Calculated properties

Within r²SCAN+rVV10, the (100)-oriented 180° domain wall in tetragonal Pb0.667Sr0.333TiO3 (one random arrangement of 180 sites) (remark: not checked against measurements; its three steps pass no Sr) is found to have an average activation energy per unit wall area for moving a flat domain wall by one step of 29 mJ/m².